Simulation summary

rev-vdW-DF2//PBE0-D3(BJ) gives the gas-phase reaction Al(CH3CH(CH3)O)(N(CH3)2)2 → Al(CH3CH(CH2)O)(N(CH3)2) + HN(CH3)2 (remark: not checked against measurements) a ΔHr(T = 298 K) of 162.2 kJ mol⁻¹.
PBE0-D3(BJ) gives the gas-phase reaction InI3 + HF → InFI2 + HI (remark: not checked against measurements) a 298 K reaction enthalpy of 90.4 kJ mol⁻¹ and a ΔS_rxn at 298 K and 1 bar of 19 J/(mol K).
r2SCAN-D4//PBE0-D3(BJ) gives the gas-phase reaction SiMe3(OEt) + HF → SiMe3F + EtOH (remark: not checked against measurements) a 298 K reaction enthalpy of -47.9 kJ mol⁻¹.
RPBE//PBE0-D3(BJ) gives the gas-phase reaction Al(N(CH3)2)2(MeCp) → AlH(N(CH3)2)(MeCp) + CH3NCH2 (remark: not checked against measurements) a ΔHr(T = 298 K) of 86.7 kJ mol⁻¹.
CCSD(T)//ωB97X-D3(BJ) gives the gas-phase abstraction TiI4 + SiCl3 → TiI3 + SiCl3I (remark: the same calculation in ωB97M-V missed its lab check on transition metals' reaction enthalpies) a ΔHr(T = 298 K) of -57.9 kJ mol⁻¹.
CCSD(T)//PBE0-D3(BJ) predicts that the gas-phase reaction TaI5 + SiH4 → TaHI4 + SiH3I (remark: not checked against measurements) has a 298 K reaction enthalpy of 31.4 kJ mol⁻¹.
r2SCAN+rVV10//PBE0-D3(BJ) predicts that the gas-phase reaction Hf(CH3O)(MeCp)2(CH3) → Hf(MeCp)2(CH3) + CH3O (remark: not checked against measurements) has a ΔHr(T = 298 K) of 427.2 kJ mol⁻¹.
ωB97M(2)//PBE0-D3(BJ) gives the gas-phase reaction BH2Br → BH + HBr (remark: not checked against measurements) a 298 K reaction enthalpy of 435.2 kJ mol⁻¹.